First-principles data

r²SCAN run on NbCoGe (Pnma) finished: G-modulus = 111 GPa, Young's modulus (Y) = 284 GPa
r²SCAN run on ThBaO3 (Pnma) finished: G-modulus = 52 GPa, Young's modulus (Y) = 136 GPa